DFT results

Ti3FeCoIr intermetallic in I4/mmm, tetragonal / r²SCAN+rVV10 (remark: doubtful: it includes the strain energy of another functional's geometry) / E_mix (ref. Ti3FeIr2 and Ti3FeCo2, both P4/mmm): -57.62 meV/atom